compound & system & functional & result \\
\hline
AlH2(Me-amd) adsorbed on Al/Cu-terminated θ-CuAl2(101) & Me-amd: N,N'-dimethylacetamidinate & rev-vdW-DF2 & nearest-neighbour Al_ads–Cu_surf distance 2.46 Å; shortest aluminum-aluminum bond from adsorbate to surface 3.07 Å; nearest-neighbour N_ads–Al_surf distance 1.97 Å; nearest-neighbour H_ads–Al_surf distance 1.75 Å; Al–N bond length in the adsorbate 1.95 Å; longest carbon-nitrogen bond length in the adsorbate 1.47 Å \\
Al(CH3CH(CH2)CH3)(iPr-amd) adsorbed on Al/Cu-terminated η2-CuAl(001) (axes b < c < a) & iPr-amd: N,N'-diisopropylacetamidinate & rev-vdW-DF2 & nearest-neighbour Al_ads–Cu_surf distance 2.40 Å; shortest aluminum-aluminum bond from adsorbate to surface 2.85 Å; nearest-neighbour C_ads–Al_surf distance 2.10 Å; nearest-neighbour N_ads–Al_surf distance 2.01 Å; longest aluminum-carbon bond length in the adsorbate 2.53 Å; longest C-C bond length in the adsorbate 1.55 Å \\